Computed values

formula, system, method, remark, pK_a at 25 °C
[WO(OH)2(H2O)3]2+ = [WO2(OH)(H2O)3]+ + H+ (aqueous), -, PBE0-D3(BJ)/SMD//B3LYP-D4 with 12 explicit outer waters, the same calculation in ωB97M-V/SMD missed its lab check; the method's mean absolute error on like measurements is 2.2 log units, -6.5
aqueous deprotonation reaction [Co(H2PO4)(H2O)5]⁺ → [Co(HPO4)(H2O)5] + H⁺, "ligand, in any protonation state: phosphate", PBE0-D3(BJ)/SMD//B3LYP-D4 with 12 explicit outer waters, the same calculation in ωB97M-V/SMD missed its lab check; the method's mean absolute error on like measurements is 2.2 log units, 1.9
the aqueous equilibrium [Si(H3SiO4)(OH)3] ⇌ [Si(H2SiO4)(OH)3]⁻ + H⁺, "ligand, in any protonation state: silicate", LC-ωPBE-D3(BJ)/SMD//B3LYP-D4 with no outer waters and a literature proton hydration energy, the same calculation in ωB97M-V/SMD missed its lab check; the method's mean absolute error on like measurements is 4.1 log units, 12.4
[Fe(H2O)6]2+ = [Fe(OH)(H2O)5]+ + H+ (aqueous), -, r2SCAN-D4/SMD//B3LYP-D4 with 12 explicit outer waters, the same calculation in ωB97M-V/SMD missed its lab check; the method's mean absolute error on like measurements is 2.6 log units, 4.3